hybrid DFT (HSE06) gives C_i near the SiO2/4H-SiC(1-100) interface (0.9 Å into the 4H-SiC from interface 1, bonded to 3 C at charge +2, bonded to 3 C + 1 Si at charge -4) (remark: one site in one model; a metastable level; includes a wider rearrangement of the stack; the defect moves or rebonds away from this site; not converged with the cell's size; an unsure charge correction; this method missed its lab check) a transition level above valence band of 4H-SiC (-1/-2) of 1.48 eV, a transition level below conduction band of 4H-SiC (-1/-2) of 1.66 eV, a transition level above valence band of amorphous SiO2 (-1/-2) of 3.63 eV and a transition level below conduction band of amorphous SiO2 (-1/-2) of 3.84 eV.
TASK predicts that interstitial H near the interface of Al2O3 on 4H-SiC(0001) (3.7 Å into the amorphous Al2O3 from interface 1, the Si face, (0001), of 4H-SiC against Al2O3, bonded to 1 O at charge +1, bonded to 2 Al at charge -1) (remark: one site in one model; one charge is only metastable; its depth differs with its charge; the same calculation in HSE06 missed its lab check) has a transition level above valence band of 4H-SiC (+1/0) of 3.65 eV.